Calculated properties

Task: estimate the HSE06 result for a germanium-for-silicon substitution adjacent to a gallium-for-silicon substitution in alpha-quartz SiO2 (space group #154) (charge +1, spin 1, about C1 symmetry, nucleus: Ge with 4 O at 1.70 to 1.83 Å, part of the defect, 1.83 Å from the atom with the most spin) (remark: the isotropic part lacks core polarization).
Answer: isotropic hyperfine coupling A_iso of the ⁷³Ge nucleus 7.76 MHz and uniaxial part (A∥ − A_iso)/2 of the Ge-73 hyperfine tensor 0.20 MHz

Task: estimate the PBEsol on HSE06 geometries result for a hydrogen interstitial defect adjacent to a substitutional tin dopant in diamond-cubic Ge (at the measured lattice, charge 0, spin 1/2, about C3v symmetry, nucleus: Ge with 1 H at 1.64 Å, 3 Ge at 2.45 Å and 1 Sn at 2.84 Å, 2.84 Å from the atom with the most spin) (remark: this charge is never the stable one; not a gapped ground state in this method; sensitive to the k-mesh; rough, as it's sensitive to the k-mesh; the isotropic part lacks core polarization).
Answer: isotropic hyperfine coupling A_iso of the ⁷³Ge nucleus 1.59 MHz and uniaxial part (A∥ − A_iso)/2 of the Ge-73 hyperfine tensor 0.22 MHz